Simulation summary

At the r2SCAN shifted to the HSE06 gap level, ordered Zr₀.₅Ti₀.₅IrBi (space group Pm) shows a calculated onset–gap separation (E_onset − E_gap) of 0.05 eV, a photon energy at which the direct absorption coefficient reaches 10 μm⁻¹ of 2.01 eV, a direct optical absorption coefficient α at λ = 589 nm of 12 per μm and an ideal solar cell efficiency for a 0.5 μm thick absorber with direct absorption only of 31.0 %.
At the r2SCAN+rVV10 shifted to the HSE06 gap level, C₁₃H₈Br₃NO (space group P-1) shows a calculated onset–gap separation (E_onset − E_gap) of 0.09 eV, a photon energy at which the direct absorption coefficient reaches 10 μm⁻¹ of 3.00 eV, a direct optical absorption coefficient α at λ = 589 nm of 0.00 per μm and an ideal solar cell efficiency for a 0.5 μm thick absorber with direct absorption only of 4.9 %.
At the r2SCAN shifted to the HSE06 gap level, ordered Ge₀.₄₃₇₅Si₀.₅₆₂₅ (space group P1) shows a calculated onset–gap separation (E_onset − E_gap) of 1.31 eV, a photon energy at which the direct absorption coefficient reaches 10 μm⁻¹ of 2.69 eV, a direct optical absorption coefficient α at λ = 589 nm of 0.35 per μm and an ideal solar cell efficiency for a 0.5 μm thick absorber with direct absorption only of 8.6 %.
According to r2SCAN+rVV10 shifted to the HSE06 gap, orthorhombic ZnSb has a calculated onset–gap separation (E_onset − E_gap) of 0.29 eV, a photon energy at which the direct absorption coefficient reaches 10 μm⁻¹ of 1.56 eV, a direct optical absorption coefficient α at λ = 589 nm of 57 per μm and an ideal solar cell efficiency for a 0.5 μm thick absorber with direct absorption only of 14.0 %.
At the r2SCAN shifted to the HSE06 gap level, Ru₃CdBa₄O₁₂ (space group C2/m) shows a calculated onset–gap separation (E_onset − E_gap) of 0.06 eV, a photon energy at which the direct absorption coefficient reaches 10 μm⁻¹ of 2.32 eV and an ideal solar cell efficiency for a 0.5 μm thick absorber with direct absorption only of 24.5 %.
According to r2SCAN+U+rVV10 shifted to the HSE06 gap, NiTeO₄ (space group P2/m) has a calculated onset–gap separation (E_onset − E_gap) of 0.92 eV, a photon energy at which the direct absorption coefficient reaches 10 μm⁻¹ of 4.73 eV, a direct optical absorption coefficient α at λ = 589 nm of 0.00 per μm and an ideal solar cell efficiency for a 0.5 μm thick absorber with direct absorption only of 2.2 %.
According to r2SCAN shifted to the HSE06 gap, NbTiEuNaO₆F (space group Imma) has a calculated onset–gap separation (E_onset − E_gap) of 0.22 eV, a photon energy at which the direct absorption coefficient reaches 10 μm⁻¹ of 3.83 eV, a direct optical absorption coefficient α at λ = 589 nm of 0.00 per μm and an ideal solar cell efficiency for a 0.5 μm thick absorber with direct absorption only of 11.5 %.
At the r2SCAN+rVV10 shifted to the HSE06 gap level, Ag₂BaSiTe₂S₂ (space group C2) shows a calculated onset–gap separation (E_onset − E_gap) of 0.99 eV, a photon energy at which the direct absorption coefficient reaches 10 μm⁻¹ of 3.03 eV, a direct optical absorption coefficient α at λ = 589 nm of 0.54 per μm and an ideal solar cell efficiency for a 0.5 μm thick absorber with direct absorption only of 12.3 %.